Compound & Space group & Functional & Heat of formation [eV/atom] \\
\hline
Ba2Rh4Ga2AsP & Amm2 & HSE & -1.0 \\